Calculated properties

GeO8Si2Sn (Cmmm)
functional: rigid-ion Morse (force field)
lowest optical phonon at the zone centre (negative if imaginary): -121.8 cm⁻¹

CuGaC2O6 (R-3)
functional: GGA-PBEsol
lowest optical phonon at the zone centre (negative if imaginary): 93.71 cm⁻¹